Computed values

With ωB97M-V//ωB97X-D3(BJ), we obtain for gaseous Co(CO)2(NO)(PMe3) (name: dicarbonyl(nitrosyl)(trimethylphosphine)cobalt) (remark: spin-contaminated) a cation relaxation energy (E_relaxed − E_neutral geometry) of -0.52 eV.